Relaxed structures from a DFT study of the reaction O-AlMeCl* + N2O → O-AlCl(OMe)* + N2 (oxidant's insertion; following O-H* + AlMe2Cl → O-AlMeCl* + CH4; the grafted Al is bonded to one O and one OH of the surface) on α-cristobalite SiO2(101) with 4.9 single silanols per nm²

They can include metastable forms, forms that only their symmetry keeps from distorting, and reference structures, such as a clean host or a free molecule. Many lattices were held, and may come from another functional. Learned potentials proposed many of the starting structures, and made any amorphous part.

A slab (1 Al, 1 C, 1 Cl, 18 H, 65 O and 32 Si atoms), relaxed in r2SCAN+rVV10 with the first 40 atoms held:
118
Lattice="12.8567 0 0 -2.0524 12.6918 0 0 0 25" pbc="T T F"
H 7.08 2.814 6
H 3.353 5.987 6
H -0.375 9.16 6
H 8.755 12.333 6
H 1.73 0.184 6.474
H 10.859 3.357 6.474
H 7.132 6.53 6.474
H 3.405 9.703 6.474
O 5.86 1.102 7.332
O 2.133 4.275 7.332
O 11.262 7.448 7.332
O 7.535 10.621 7.332
Si 6.589 2.542 7.355
Si 2.862 5.715 7.355
Si -0.866 8.888 7.355
Si 8.264 12.061 7.355
Si 2.254 0.295 7.843
O 9.267 0.518 7.774
Si 11.383 3.467 7.843
O 5.539 3.691 7.774
Si 7.656 6.64 7.843
O 1.812 6.864 7.774
Si 3.929 9.813 7.843
O 10.941 10.037 7.774
O 0 2.816 7.898
O 9.129 5.989 7.898
O 5.402 9.162 7.898
O 1.675 12.335 7.898
Si 5.232 0.017 8.345
O 2.383 1.84 8.29
Si 1.505 3.19 8.345
O 11.512 5.013 8.29
Si 10.634 6.363 8.345
O 7.785 8.186 8.29
Si 6.907 9.536 8.345
O 4.058 11.358 8.29
O 7.806 2.577 8.414
O 4.078 5.75 8.414
O 0.351 8.923 8.414
O 9.481 12.096 8.414
Si 9.107 1.721 8.85
Si 1.647 8.062 8.847
O 10.409 2.675 8.867
Si 5.377 4.893 8.856
O 6.681 5.847 8.865
O 2.952 9.018 8.867
Si 10.784 11.238 8.852
O -0.774 12.198 8.863
O 5.244 0.68 9.82
O 1.539 3.841 9.819
O 10.632 7.006 9.827
O 6.935 10.149 9.838
O 1.418 7.443 10.319
O 8.927 1.137 10.351
O 5.177 4.331 10.358
O 10.619 10.66 10.35
O 0.074 2.184 11.219
O 1.748 11.681 11.188
Si 4.553 0.416 11.251
Si 0.864 3.598 11.258
O 9.198 5.365 11.283
Si 9.985 6.782 11.288
O 5.48 8.489 11.286
Si 6.29 9.883 11.288
O 3.554 1.612 11.65
O -0.154 4.805 11.589
O 8.981 7.997 11.643
O 5.264 11.111 11.601
Si 1.932 7.655 11.837
Si 9.437 1.371 11.873
Si 5.666 4.528 11.893
Si -1.741 10.888 11.878
O 3.395 7.008 12.035
O 10.897 0.751 12.134
O 7.134 3.892 12.095
O -0.278 10.26 12.137
O 9.522 2.931 12.248
O 2.092 9.226 12.162
O -1.615 12.461 12.225
O 5.785 6.084 12.307
Si 1.285 10.619 12.341
O 5.749 0.423 12.365
Si 12.45 1.135 12.364
O 2.017 3.608 12.391
Si 8.666 4.3 12.39
O 11.166 6.793 12.391
Si 4.909 7.441 12.404
O 7.433 9.942 12.427
Si 5.049 12.309 12.639
Si -0.381 5.918 12.749
O 8.377 0.564 12.823
Si 3.335 2.759 12.785
O 4.625 3.729 12.842
O 0.894 6.914 12.835
Si 8.798 9.129 12.8
O 10.045 10.152 12.832
O -0.179 1.816 13.825
O 1.686 11.257 13.751
O 8.802 4.921 13.879
O 5.103 8.085 13.867
O 4.679 11.579 14.127
H 0.72 1.759 14.183
O 2.955 2.114 14.223
H 9.692 5.098 14.211
O -0.708 5.193 14.166
H -0.378 4.296 14.299
O 8.685 8.498 14.281
H 7.976 7.87 14.447
H 4.422 8.611 14.357
H 5.342 10.961 14.475
H 3.561 1.543 14.716
Al 2.971 11.191 14.879
O 3.46 9.604 15.357
H 1.873 8.262 15.497
C 2.656 8.707 16.122
Cl 4.746 0.032 16.312
H 3.288 7.908 16.514
H 2.183 9.219 16.967

A slab (1 Al, 1 C, 1 Cl, 18 H, 65 O and 32 Si atoms), relaxed in r2SCAN+rVV10 with the first 40 atoms held:
118
Lattice="12.8567 0 0 -2.0524 12.6918 0 0 0 25" pbc="T T F"
H 7.08 2.814 6
H 3.353 5.987 6
H -0.375 9.16 6
H 8.755 12.333 6
H 1.73 0.184 6.474
H 10.859 3.357 6.474
H 7.132 6.53 6.474
H 3.405 9.703 6.474
O 5.86 1.102 7.332
O 2.133 4.275 7.332
O 11.262 7.448 7.332
O 7.535 10.621 7.332
Si 6.589 2.542 7.355
Si 2.862 5.715 7.355
Si -0.866 8.888 7.355
Si 8.264 12.061 7.355
Si 2.254 0.295 7.843
O 9.267 0.518 7.774
Si 11.383 3.467 7.843
O 5.539 3.691 7.774
Si 7.656 6.64 7.843
O 1.812 6.864 7.774
Si 3.929 9.813 7.843
O 10.941 10.037 7.774
O 0 2.816 7.898
O 9.129 5.989 7.898
O 5.402 9.162 7.898
O 1.675 12.335 7.898
Si 5.232 0.017 8.345
O 2.383 1.84 8.29
Si 1.505 3.19 8.345
O 11.512 5.013 8.29
Si 10.634 6.363 8.345
O 7.785 8.186 8.29
Si 6.907 9.536 8.345
O 4.058 11.358 8.29
O 7.806 2.577 8.414
O 4.078 5.75 8.414
O 0.351 8.923 8.414
O 9.481 12.096 8.414
Si 1.647 8.062 8.847
Si 9.107 1.721 8.85
O 10.409 2.675 8.867
Si 5.377 4.894 8.856
O 6.682 5.847 8.865
O 2.952 9.018 8.868
Si 10.784 11.238 8.852
O -0.774 12.199 8.863
O 5.243 0.678 9.821
O 1.539 3.839 9.819
O 10.634 7.007 9.826
O 6.939 10.148 9.838
O 1.413 7.444 10.318
O 10.62 10.659 10.35
O 8.927 1.14 10.353
O 5.178 4.335 10.36
O 0.073 2.183 11.22
O 1.744 11.681 11.189
Si 4.552 0.415 11.252
Si 0.864 3.596 11.259
O 9.202 5.36 11.276
Si 9.986 6.779 11.285
O 5.48 8.486 11.282
Si 6.293 9.88 11.287
O -0.153 4.803 11.59
O 8.978 7.991 11.641
O 5.268 11.109 11.597
O 3.556 1.611 11.652
Si 1.93 7.654 11.835
Si 9.433 1.372 11.876
Si 5.664 4.533 11.896
Si -1.743 10.887 11.879
O 3.393 7.007 12.026
O 10.894 0.753 12.138
O 7.133 3.9 12.101
O -0.28 10.259 12.14
O 2.09 9.226 12.161
O -1.618 12.46 12.226
O 9.517 2.93 12.258
O 5.78 6.088 12.315
Si 1.283 10.618 12.341
O 5.749 0.418 12.366
Si 12.448 1.134 12.365
O 2.016 3.606 12.393
Si 8.667 4.303 12.39
O 11.166 6.792 12.389
Si 4.904 7.445 12.402
O 7.433 9.935 12.429
Si 5.048 12.303 12.639
Si -0.381 5.918 12.748
O 8.374 0.561 12.824
Si 3.336 2.758 12.786
O 4.625 3.73 12.843
O 0.894 6.914 12.835
Si 8.799 9.121 12.799
O 10.041 10.15 12.831
O -0.179 1.815 13.827
O 1.686 11.255 13.751
O 8.811 4.938 13.873
O 5.086 8.1 13.862
O 4.677 11.563 14.122
H 0.72 1.756 14.184
O 2.956 2.114 14.225
H 9.704 5.099 14.204
O -0.712 5.193 14.166
H -0.381 4.297 14.298
O 8.697 8.486 14.279
H 8.041 7.798 14.429
H 4.399 8.615 14.357
H 5.332 10.929 14.459
H 3.562 1.542 14.716
Al 2.969 11.184 14.882
O 3.454 9.598 15.363
H 1.843 8.296 15.612
C 2.689 8.709 16.174
Cl 4.75 0.028 16.312
H 3.329 7.884 16.497
H 2.307 9.219 17.064

A slab (1 Al, 1 C, 1 Cl, 18 H, 65 O and 32 Si atoms), relaxed in r2SCAN+rVV10 with the first 40 atoms held:
118
Lattice="12.8567 0 0 -2.0524 12.6918 0 0 0 25" pbc="T T F"
H 7.08 2.814 6
H 3.353 5.987 6
H -0.375 9.16 6
H 8.755 12.333 6
H 1.73 0.184 6.474
H 10.859 3.357 6.474
H 7.132 6.53 6.474
H 3.405 9.703 6.474
O 5.86 1.102 7.332
O 2.133 4.275 7.332
O 11.262 7.448 7.332
O 7.535 10.621 7.332
Si 6.589 2.542 7.355
Si 2.862 5.715 7.355
Si -0.866 8.888 7.355
Si 8.264 12.061 7.355
Si 2.254 0.294 7.843
O 9.266 0.518 7.774
Si 11.383 3.467 7.843
O 5.539 3.691 7.774
Si 7.656 6.64 7.843
O 1.812 6.864 7.774
Si 3.929 9.813 7.843
O 10.942 10.037 7.774
O 0 2.816 7.898
O 9.129 5.989 7.898
O 5.402 9.162 7.898
O 1.675 12.335 7.898
Si 5.232 0.017 8.345
O 2.383 1.84 8.29
Si 1.505 3.19 8.345
O 11.512 5.013 8.29
Si 10.634 6.363 8.345
O 7.785 8.186 8.29
Si 6.907 9.536 8.345
O 4.058 11.358 8.29
O 7.806 2.577 8.414
O 4.078 5.75 8.414
O 0.351 8.923 8.414
O 9.48 12.096 8.414
Si 1.645 8.062 8.845
Si 9.107 1.72 8.855
O 10.409 2.674 8.867
Si 5.377 4.896 8.86
O 6.682 5.848 8.865
O 2.954 9.014 8.869
Si 10.784 11.237 8.854
O -0.774 12.198 8.864
O 5.234 0.67 9.822
O 1.537 3.835 9.82
O 10.647 7.008 9.822
O 6.951 10.154 9.836
O 1.394 7.447 10.314
O 10.616 10.655 10.349
O 8.926 1.151 10.365
O 5.183 4.371 10.378
O 0.066 2.174 11.221
O 9.2 5.342 11.24
O 1.739 11.687 11.233
Si 4.545 0.423 11.258
Si 0.858 3.589 11.258
Si 9.983 6.764 11.268
O 5.492 8.49 11.26
Si 6.308 9.887 11.285
O 3.558 1.633 11.635
O -0.167 4.794 11.578
O 8.966 7.969 11.616
O 5.275 11.103 11.599
Si 1.899 7.66 11.833
Si 9.414 1.372 11.897
Si 5.638 4.559 11.925
Si -1.758 10.878 11.883
O 3.369 7.007 12.002
O -0.294 10.257 12.149
O 10.88 0.772 12.167
O 7.117 3.955 12.151
O 2.067 9.224 12.167
O -1.644 12.451 12.231
O 9.478 2.93 12.294
O 5.756 0.434 12.354
Si 12.441 1.135 12.376
O 2.004 3.607 12.396
Si 8.664 4.325 12.389
O 5.733 6.113 12.384
O 11.148 6.775 12.388
Si 4.868 7.478 12.361
O 7.437 9.914 12.435
Si 1.266 10.618 12.379
Si 5.031 12.286 12.649
Si -0.397 5.902 12.741
O 8.356 0.55 12.838
Si 3.32 2.751 12.8
O 0.878 6.898 12.829
Si 8.796 9.082 12.791
O 10.024 10.129 12.824
O 4.601 3.744 12.855
O -0.157 1.817 13.832
O 8.871 5.021 13.847
O 4.954 8.332 13.754
O 1.643 11.221 13.804
O 4.608 11.515 14.1
H 0.753 1.762 14.167
O 2.97 2.082 14.22
H 9.781 5.052 14.179
O -0.746 5.167 14.15
O 8.673 8.391 14.243
H -0.373 4.29 14.303
H 8.479 7.448 14.281
H 5.033 10.651 14.259
H 4.496 8.02 14.541
H 3.629 1.484 14.677
Al 2.874 11.59 14.928
O 4.752 0.536 15.413
H 6.302 1.9 15.624
C 5.629 1.29 16.239
Cl 3.253 10.099 16.388
H 6.233 0.64 16.882
H 5.044 1.956 16.878
